Calculated properties

Crystal  System  Method  Mean distance from N to 2 Sn neighbours (for the defect's N) [Å]
rutile SnO2  N substitutional on O neighboring an O vacancy, charge +1, Cs but nearly C2v symmetry  PBEsol at r²SCAN's lattice  1.978